First-principles data

Compound	Symmetry	Case	Method	Remark	Result
Sr2Ru3O8	C2/m, no. 12	-	r2SCAN+rVV10	-	ρ 5.66 g cm⁻³; energy relative to competing phases 66 meV per atom; atomization energy per atom 5.44 eV atom⁻¹
PdOsO4	Cmmm, no. 65	-	DFT-r2SCAN	-	ρ 9.14 g cm⁻³; energy relative to competing phases 30 meV per atom; atomization energy per atom 4.80 eV atom⁻¹; electronic density of states at the Fermi level N(E_F) 0.24 per eV per atom
KNaTe	Pnma, no. 62	-	r2SCAN+rVV10	-	theoretical band-gap energy 2.66 eV
CsCuTiSeS2	Cmc2_1, no. 36	-	r2SCAN+rVV10	-	flatness of the crystal's equilibrium form 1.06; Wulff-averaged surface energy 0.48 J/m^2
V6NiGe	Pm-3	(210) surface	DFT-PBEsol	-	E_vac − E_F 4.39 eV
Ba4Nd2Cu5TaO14	Pmm2, no. 25	-	DFT-r2SCAN	4f moments left out	max. atomic moment 0.49 Bohr magnetons; volume magnetization μ_0M 0.00 T; energetic preference for ferromagnetism over the lowest-lying alternative ordering -60 meV per magnetic atom
(001)-oriented Co5Pt4 surface	Cmcm, no. 63	-	DFT-r2SCAN	-	E_ads(O) from r2SCAN 0.24 eV
L12 ZrRh3	-	-	DFT-r2SCAN	-	average energy of a set of vacancies 2.41 eV